DFT results

With DFT (PBEsol), we obtain for the band of the O-H stretch of weakly hydrogen-bonded OH bonded to Si (the lower in wavenumber of 2 such; one mode per cell) at the reacting site before the step O-SiMe3* + HfCl4 → O-HfCl3* + SiMe3Cl (earlier: SiMe3(NMe2) binds at O-H and loses NMe2 as HNMe2) on α-cristobalite SiO2(101) with a single-silanol density of 4.9 nm⁻² (in-plane cell area of 1.6 nm²) (remark: such values missed their lab check in r2SCAN+rVV10) a harmonic frequency of 3506 cm^-1.